DFT results

Calculations on monoclinic KNaMgGeO$_4$ (space group #7) with DFT (r2SCAN) yield a mass per unit volume of 3.21 g/cm³, a decomposition energy (negative if stable) of 13 meV per atom and an atomization energy per atom of 4.55 eV atom⁻¹.
With DFT (LDA), we obtain for hexagonal ScCrC$_2$ (space group #194) a ΔE$_f$ of -0.48 eV atom⁻¹.